Formula & Space group & Case & Theory & Result \\
\hline
Ba₂Lu₂O₅ & P4/mmm & - & DFT-PBEsol & electron effective mass m* 0.66 m0 \\
BeCdSSe & Pmn2₁ & - & r2SCAN+D3(BJ) & average electronic part of the relative permittivity 5.625; n_∞ (orientational average) 2.372 \\
HgInPTe & R3m & - & DFT (r2SCAN) & formation enthalpy -0.23 eV/atom \\
CuAu-ordered GaAlN2 & P-4m2 & at 6 GPa & DD-r2SCANH & computed bandgap energy 5.04 eV \\